First-principles data

amorphous SiO2 with 4.1 F per nm², reaction F* + HfCl4 → Cl* + HfFCl3, 1.45 nm² cell, gas at 10 Pa / transition-state theory on r²SCAN+rVV10 (remark: this method missed its lab check on sticking probabilities; an unconfirmed saddle; one patch of a glass that a learned potential made; the slab has a lower form; with estimated vibrations) / base-10 logarithm of the per-site net rate in s⁻¹ at 150 °C, assuming no competing reactions -5.5 / base-10 logarithm of the per-site net rate in s⁻¹ at 250 °C, assuming no competing reactions -4.6 / base-10 logarithm of the per-site net rate in s⁻¹ at 350 °C, assuming no competing reactions -3.8 / base-10 logarithm of the per-site net rate in s⁻¹ at 450 °C, assuming no competing reactions -3.3
amorphous Si3N4 with 4.3 NH2 and 4.3 NH per nm², reaction N-H* + HfCp(NMe2)3 → N-Hf(C5H5)(NMe2)2* + HNMe2 (HfCp(NMe2)3 = (cyclopentadienyl)tris(dimethylamido)hafnium) at a full inhibitor layer of acetic acid (bound by AcOH + NH2* → C2H3O2* + NH3; 4.3 per nm²), 1.16 nm² cell, gas at 10 Pa / transition-state theory on ωB97M-V//r²SCAN+rVV10 (remark: not checked against measurements; a spectator ligand has slipped on or left its metal; from a constrained structure, not a true saddle; its edge-sharing tetrahedra may be unusually reactive; one patch of a glass that a learned potential made; the slab has a lower form; with estimated vibrations) / base-10 logarithm of the per-site net rate in s⁻¹ at 150 °C, assuming no competing reactions -17.5 / base-10 logarithm of the per-site net rate in s⁻¹ at 250 °C, assuming no competing reactions -15.0 / base-10 logarithm of the per-site net rate in s⁻¹ at 350 °C, assuming no competing reactions -13.2
pristine W(110), reaction C11H19O2* + H2O → Hthd + OH* at a full inhibitor layer of 2,2,6,6-tetramethyl-3,5-heptanedione (enol) (bound by Hthd → C11H19O2* + ½ H2; 1.3 per nm²), 1.48 nm² slab cell, gas phase at 10 Pa / transition-state theory on optB88-vdW//r²SCAN+rVV10 (remark: r2SCAN+rVV10 missed its lab check on layers' densities and losses; a higher saddle may lie on the way) / base-10 logarithm of the per-site net rate in s⁻¹ at 150 °C, assuming no competing reactions -20.6 / base-10 logarithm of the per-site net rate in s⁻¹ at 250 °C, assuming no competing reactions -15.0 / base-10 logarithm of the per-site net rate in s⁻¹ at 350 °C, assuming no competing reactions -11.2 / base-10 logarithm of the per-site net rate in s⁻¹ at 450 °C, assuming no competing reactions -8.5
hydroxylated monoclinic ZrO2(-111), with 4.5 bridging OH per nm², reaction O-[C5H13O2Si]* + MoO2Cl2 → O-MoO2Cl* + [C5H13O2Si]Cl* at a full inhibitor layer of trimethoxy(propyl)silane (bound by Si(nPr)(OMe)3 + H* → SiC5H13O2* + CH4O; 2.3 per nm²), less one molecule per cell,, 1.33 nm² cell, gas at 10 Pa / transition-state theory on r²SCAN+rVV10 (remark: not checked against measurements; the product can fall back, so it assumes a further step that takes 1 s; with estimated vibrations) / base-10 logarithm of the per-site net rate in s⁻¹ at 250 °C, assuming no competing reactions -10.4 / base-10 logarithm of the per-site net rate in s⁻¹ at 400 °C, assuming no competing reactions -8.1 / base-10 logarithm of the per-site net rate in s⁻¹ at 550 °C, assuming no competing reactions -6.8
amorphous Al<sub>2</sub>O<sub>3</sub> with 7.2 OH/nm², reaction Hf(NEtMe)4 → Hf(NEtMe)3* + NEtMe* (Hf(NEtMe)4 = tetrakis(ethylmethylamido)hafnium), 2.22 nm² slab cell, gas phase at 10 Pa / transition-state theory on HSE06-D3(BJ)//r²SCAN+rVV10 (remark: r2SCAN+rVV10 missed its lab check on sticking probabilities; includes a surface proton's move; one patch of a glass that a learned potential made; the product can fall back, so it assumes a further step that takes 1 s; the slab has a lower form; with estimated vibrations) / base-10 logarithm of the per-site net rate in s⁻¹ at 150 °C, assuming no competing reactions -2.0 / base-10 logarithm of the per-site net rate in s⁻¹ at 250 °C, assuming no competing reactions -4.9 / base-10 logarithm of the per-site net rate in s⁻¹ at 350 °C, assuming no competing reactions -7.0 / base-10 logarithm of the per-site net rate in s⁻¹ at 450 °C, assuming no competing reactions -8.5
bare Mo(110), reaction [C4H9S]* + Mo(cht)(CO)3 → [C4H9S]Mo(cht)(CO)2* + CO (Mo(cht)(CO)3 = tricarbonyl(cycloheptatriene)molybdenum) at a full inhibitor layer of butanethiol (bound by BuSH → C4H9S* + ½ H2; 5.9 per nm²), 1.54 nm² cell, gas at 10 Pa / transition-state theory on rev-vdW-DF2//r²SCAN+rVV10 (remark: not checked against measurements; a higher saddle may lie on the way; a spectator ligand has slipped on or left its metal; from a constrained structure, not a true saddle; the products lie above the transition state; the separated products may be too high; with estimated vibrations) / base-10 logarithm of the per-site net rate in s⁻¹ at 150 °C, assuming no competing reactions -31.5 / base-10 logarithm of the per-site net rate in s⁻¹ at 250 °C, assuming no competing reactions -25.5 / base-10 logarithm of the per-site net rate in s⁻¹ at 350 °C, assuming no competing reactions -21.9
amorphous TiO<sub>2</sub> with 4.1 OH/nm², reaction O-[C6H11]* + HfCl4 → O-HfCl3* + [C6H11]Cl at a full inhibitor layer of 3-hexyne (bound by hexyne + H* → C6H11*; 2.7 per nm²), 1.46 nm² slab cell, gas phase at 10 Pa / transition-state theory on HSE06-D3(BJ)//r²SCAN+rVV10 (remark: not checked against measurements; an unconfirmed saddle; one patch of a glass that a learned potential made; with estimated vibrations) / base-10 logarithm of the per-site net rate in s⁻¹ at 150 °C, assuming no competing reactions -13.1 / base-10 logarithm of the per-site net rate in s⁻¹ at 250 °C, assuming no competing reactions -8.1 / base-10 logarithm of the per-site net rate in s⁻¹ at 350 °C, assuming no competing reactions -4.7
amorphous HfO2 with 6.7 OH per nm², reaction O-H* + HfCp2Me2 → O-Hf(C5H5)Me2* + CpH (HfCp2Me2 = bis(cyclopentadienyl)dimethylhafnium) at a full inhibitor layer of acetylacetone (enol) (bound by Hacac + OH* → C5H7O2* + H2O; 3.3 per nm²), 1.19 nm² cell, gas at 10 Pa / transition-state theory on r²SCAN+rVV10 (remark: not checked against measurements; from a constrained structure, not a true saddle; one patch of a glass that a learned potential made; the final products' energy is unknown; with estimated vibrations) / base-10 logarithm of the per-site net rate in s⁻¹ at 150 °C, assuming no competing reactions -45.6 / base-10 logarithm of the per-site net rate in s⁻¹ at 250 °C, assuming no competing reactions -37.4 / base-10 logarithm of the per-site net rate in s⁻¹ at 350 °C, assuming no competing reactions -31.8
bare TiN(100) slab, reaction AcOH → OAc* + H* (by O-H scission, with the H going to the surface's N; AcOH = acetic acid), 1.16 nm² slab cell, gas phase at 10 Pa / transition-state theory on r²SCAN+rVV10 (remark: this method missed its lab check on sticking probabilities; its electronic state is in doubt; the product can fall back, so it assumes a further step that takes 1 s; the saddle may be that of another motion) / base-10 logarithm of the per-site net rate in s⁻¹ at 150 °C, assuming no competing reactions 4.5 / base-10 logarithm of the per-site net rate in s⁻¹ at 250 °C, assuming no competing reactions 4.1 / base-10 logarithm of the per-site net rate in s⁻¹ at 350 °C, assuming no competing reactions 1.5 / base-10 logarithm of the per-site net rate in s⁻¹ at 450 °C, assuming no competing reactions -0.5
amorphous Ta<sub>2</sub>O<sub>5</sub> with 4.7 OH/nm², reaction Ru(tmm)(CO)3 → Ru(tmm)(CO)2* + CO (Ru(tmm)(CO)3 = tricarbonyl(trimethylenemethane)ruthenium) at a full inhibitor layer of aniline (bound by aniline + OH* → C6H6N* + H2O; 3.9 per nm²), less one molecule per cell,, 1.27 nm² slab cell, gas phase at 10 Pa / transition-state theory on optB88-vdW//r²SCAN+rVV10 (remark: not checked against measurements; one patch of a glass that a learned potential made; the slab has a lower form; with estimated vibrations) / base-10 logarithm of the per-site net rate in s⁻¹ at 150 °C, assuming no competing reactions -14.4 / base-10 logarithm of the per-site net rate in s⁻¹ at 250 °C, assuming no competing reactions -11.8 / base-10 logarithm of the per-site net rate in s⁻¹ at 350 °C, assuming no competing reactions -10.0
pristine Cu(111), reaction Hf(NMe2)4 → C8H23HfN4* + H* (by C-H scission; Hf(NMe2)4 = tetrakis(dimethylamido)hafnium) at a full inhibitor layer of trichloro(propyl)silane (bound by Si(nPr)Cl3 → SiC3H7Cl2* + Cl*; 2.0 per nm²), less one molecule per cell,, 1.48 nm² slab cell, gas phase at 10 Pa / transition-state theory on optB88-vdW//r²SCAN+rVV10 (remark: not checked against measurements; assumes that the H is carried off; the inhibitors move aside, over an unknown barrier; with estimated vibrations) / base-10 logarithm of the per-site net rate in s⁻¹ at 150 °C, assuming no competing reactions 1.1 / base-10 logarithm of the per-site net rate in s⁻¹ at 250 °C, assuming no competing reactions 1.5 / base-10 logarithm of the per-site net rate in s⁻¹ at 350 °C, assuming no competing reactions 0.4
pristine Ru(0001), reaction Hf(NEtMe)4 → Hf(NEtMe)3* + NEtMe* (Hf(NEtMe)4 = tetrakis(ethylmethylamido)hafnium) at a full inhibitor layer of acetic acid (bound by AcOH → C2H3O2* + ½ H2; 7.6 per nm²), 1.57 nm² slab cell, gas phase at 10 Pa / transition-state theory on rev-vdW-DF2//r²SCAN+rVV10 (remark: not checked against measurements; a surface atom is drawn up, over an unknown barrier; from a constrained structure, not a true saddle; its electronic state is in doubt; the final products' energy is unknown; with estimated vibrations) / base-10 logarithm of the per-site net rate in s⁻¹ at 150 °C, assuming no competing reactions -75.2 / base-10 logarithm of the per-site net rate in s⁻¹ at 250 °C, assuming no competing reactions -62.2 / base-10 logarithm of the per-site net rate in s⁻¹ at 350 °C, assuming no competing reactions -53.3
AlN(0001) fully covered by NH<sub>2</sub> and NH<sub>3</sub> in a 3:1 ratio, one per top Al site, reaction N-H* + SiMe2(NMe2)2 → N-SiMe2(NMe2)* + HNMe2 (SiMe2(NMe2)2 = bis(dimethylamino)dimethylsilane), 1.00 nm² slab cell, gas phase at 10 Pa / transition-state theory on rev-vdW-DF2//r²SCAN+rVV10 (remark: this method missed its lab check on sticking probabilities; includes a surface proton's move; the polar slab has an unscreened field) / base-10 logarithm of the per-site net rate in s⁻¹ at 150 °C, assuming no competing reactions -29.3 / base-10 logarithm of the per-site net rate in s⁻¹ at 250 °C, assuming no competing reactions -24.6 / base-10 logarithm of the per-site net rate in s⁻¹ at 350 °C, assuming no competing reactions -21.4 / base-10 logarithm of the per-site net rate in s⁻¹ at 450 °C, assuming no competing reactions -19.1
bare C54-TiSi2(001), reaction [C4H7O]* + Ru(tmm)(CO)3 → [C4H7O]Ru(tmm)(CO)2* + CO (Ru(tmm)(CO)3 = tricarbonyl(trimethylenemethane)ruthenium) at a full inhibitor layer of butanal (bound by butanal → C4H7O* + H*; 3.8 per nm²), 1.57 nm² cell, gas at 10 Pa / transition-state theory on optB88-vdW//r²SCAN+rVV10 (remark: not checked against measurements; from a constrained structure, not a true saddle; the constraint may raise the top; the slab has a lower form; with estimated vibrations) / base-10 logarithm of the per-site net rate in s⁻¹ at 150 °C, assuming no competing reactions -22.2 / base-10 logarithm of the per-site net rate in s⁻¹ at 250 °C, assuming no competing reactions -18.4 / base-10 logarithm of the per-site net rate in s⁻¹ at 350 °C, assuming no competing reactions -15.8